compound, space group, case, method, remark, heat of solution without zero-point correction [eV], impurity solution energy after r2SCAN zero-point correction [eV]
hexagonal tantalum nitride (TaN), "P-62m, #189", "O bound to the Ta vacancy, energetically preferred Ta site, 3 Ta and 6 N around O, vacancy creation energy counted, O supplied by O2 gas, removed Ta transferred to its elemental reservoir", PBEsol on rescaled r2SCAN geometries, not checked against measurements, 0.83, 0.89